First-principles data

Formula	Symmetry	Case	Method	Remark	Electronic density of states near the Fermi level (within about 0.2 eV) [states/eV per atom]
CsCl-type FeSi	-	+2% (110) biaxial strain	HSE06	doubtful: the average over energy may be far from the value at the Fermi level itself, and can even change the other way	0.048
AlGaMn4	#65	-	PBEsol	-	0.945